Calculated properties

| compound | case | functional | remark | number of contacts per unit area between film Sc and electrode N atoms [per nm²] | min. contact length (film Sc to electrode N) [angstrom] | average Sc(film)–N(electrode) contact distance [angstrom] | number of contacts per unit area between film Sc and electrode Mo atoms [per nm²] | min. contact length (film Sc to electrode Mo) [angstrom] | average Sc(film)–Mo(electrode) contact distance [angstrom] |
|---|---|---|---|---|---|---|---|---|---|
| slab of hexagonal wurtzite Al0.86Sc0.14N(0001) in contact on both sides with the N-terminated surface of short-circuited MoN(0001) electrodes | 8 cation planes thick, ordered alloy with zigzag chains of the rarer cation, NiAs-type MoN strained to fit the film, abrupt single-domain model, at the interface that the polarization points away from | r2SCAN+rVV10 | not checked against measurements; an electrode reconstructed | 1.6 | 2.14 | 2.14 | 4.9 | 3.40 | 3.68 |